Computed values

[harmonic transition-state theory on r2SCAN+rVV10//rev-vdW-DF2] the reaction Ru(Me-amd)2(CO)2* + O* → Ru(CH3NC(CH3)NCH2)(Me-amd)(CO)2* + OH* on Ru(0001), Me-amd: N,N'-dimethylacetamidinate (remark: the same calculation in rev-vdW-DF2 missed its lab check on barriers; the barrier may be far too high, as the path may not begin at the reactant's lowest pose): log10 of the forward rate constant in s⁻¹ (200 °C, per site at unit coverages) = -0.9, log10 of the forward rate constant in s⁻¹ (300 °C, per site at unit coverages) = 1.5, log10 of the forward rate constant in s⁻¹ (400 °C, per site at unit coverages) = 3.2, log10 of the backward rate constant in s⁻¹ (300 °C, per site at unit coverages) = 3.9
[harmonic transition-state theory on RPBE//rev-vdW-DF2] RhO(hfac)(ads) → Rh(hfac)(ads) + O(ads) on Rh(211), hfac: hexafluoroacetylacetonate: log10 of the forward rate constant in s⁻¹ (200 °C) = 12.2, log10 of the forward rate constant in s⁻¹ (300 °C) = 12.4, log10 of the forward rate constant in s⁻¹ (400 °C) = 12.6, log10 of the backward rate constant in s⁻¹ (300 °C, per site at unit coverages) = 8.9
[harmonic transition-state theory on r2SCAN+rVV10//rev-vdW-DF2] elementary step HCOOH* → HCO* + OH* over Ir(111) at a (Cp) precoverage of 1.9 per nm², cell cross-section 1.61 nm^2 (remark: the same calculation in rev-vdW-DF2 missed its lab check on clean surfaces' barriers; the layer has a lower arrangement that the search missed): log10 of the forward rate constant in s⁻¹ (200 °C) = 9.3, log10 of the forward rate constant in s⁻¹ (300 °C) = 9.7, log10 of the forward rate constant in s⁻¹ (400 °C) = 10.0, log10 of the backward rate constant in s⁻¹ (300 °C, per site at unit coverages) = 8.8
[harmonic transition-state theory on rev-vdW-DF2] the reaction MoOCl3* → MoOCl2* + Cl* on Mo(110) precovered with 10.7 O per nm², 1.12 nm² cell (remark: this method missed its lab check on clean surfaces' barriers; the layer rearranges into a higher form than its reference, and a lower one may exist; an adsorbed state may be short-lived; it may split as it lands; a ligand has nearly left the adsorbed molecule; the layer has a lower arrangement that the search missed; may be too fast, as any rise to the separated fragments isn't counted): log10 of the forward rate constant in s⁻¹ (200 °C) = 8.7, log10 of the forward rate constant in s⁻¹ (300 °C) = 9.4, log10 of the forward rate constant in s⁻¹ (400 °C) = 9.9